DFT results

[RPBE//r2SCAN+rVV10] α-cristobalite SiO₂(101) surface with 4.9 single silanol groups/nm², reaction O-H* + Ta(NtBu)(NMe2)3 → O-Ta(NtBu)(NMe2)2* + HNMe2 (first ligand exchange), 1.63 nm² cell (remark: not checked against measurements): adsorption energy before reaction (negative if bound) = 0.23 eV, reaction energy (from the separated reactants to the separated products) = -0.61 eV, reaction energy (from the separated reactants to the separated products, at the best site found) = -0.57 eV, reaction energy (from the separated reactants to the adsorbed products, before desorption) = -0.35 eV, desorption energy of the gaseous product = -0.26 eV